Within LC-ωPBE-D3(BJ)/SMD//B3LYP-D4, the HF-mediated cleavage, with HCl, of the Si–O bond in the SiO_xN_y cluster Si(NH$_{2}$)$_{3}$–OSiH$_{3}$ in aqueous solution (associative reaction path, 1 M etchant as a preformed complex, 3 added explicit waters) (remark: this method missed its lab check) is found to have a Gibbs energy of the reactant complex relative to the separated reactants (25 °C) of -41.7 kJ/mol, a Gibbs energy of the first transition state relative to the separated reactants (Si-F forms, 25 °C) of -21.2 kJ/mol, a Gibbs energy of the first intermediate relative to the separated reactants (adduct, 25 °C) of -107.3 kJ/mol, a Gibbs energy of the second transition state relative to the separated reactants (Si-O forms, 25 °C) of -75.4 kJ/mol, a Gibbs energy of the second intermediate relative to the separated reactants (adduct, 25 °C) of -88.8 kJ/mol and a Gibbs energy of the third intermediate relative to the separated reactants (adduct, 25 °C) of -82.2 kJ/mol.
Within LC-ωPBE-D3(BJ)/SMD//B3LYP-D4, edge-site Si(OH)-H Si-H oxidation on a ten-atom H-terminated silicon cage (Si(100) cluster model) by H$_{2}$O$_{2}$ with NH$_{3}$, aqueous (3 additional explicit water molecules, 1 M preassociated etchant, stepwise oxidation) (remark: this method missed its lab check) is found to have a Gibbs energy of the reactant complex relative to the separated reactants (25 °C) of 17.0 kJ/mol, a Gibbs energy of the first transition state relative to the separated reactants (Si-O forms and H transfer, 25 °C) of 41.7 kJ/mol, a Gibbs energy of the intermediate relative to the separated reactants (adduct, 25 °C) of 32.7 kJ/mol, a Gibbs energy of the second transition state relative to the separated reactants (H-O forms, Si-H breaks, O-O breaks and H transfer, 25 °C) of 106.0 kJ/mol and a Gibbs energy of the product complex relative to the separated reactants (25 °C) of -421.3 kJ/mol.